Computed values

At the DFT (r2SCAN) level, the (10-10) surface of Al1 Cu1 Lu1 (P-62m) (film thickness 18.1 Å) shows a ⟨dNN⟩ of 2.662 Å, a geometric slab thickness excluding atomic radii of 16.96 Å and a minimum interatomic distance of 2.525 Å. At the hybrid DFT (HSE06) level, the (10-10) surface of Ca3 S1 Te2 (P63/mmc) (film thickness 3.7 Å) shows a ⟨dNN⟩ of 2.849 Å, a geometric slab thickness excluding atomic radii of 4.676 Å and a minimum interatomic distance of 2.789 Å. At the DFT (r2SCAN) level, the (010) surface of TiAl2 (Pmmn) (9.4 Å film) shows a ⟨dNN⟩ of 2.760 Å, a geometric slab thickness excluding atomic radii of 7.609 Å and a minimum interatomic distance of 2.750 Å. According to DFT-PBEsol, the (110) surface of K1 Na2 Sb1 (Fm-3m) (film thickness 10.9 Å) has a ⟨dNN⟩ of 3.201 Å, a geometric slab thickness excluding atomic radii of 8.703 Å and a minimum interatomic distance of 3.114 Å.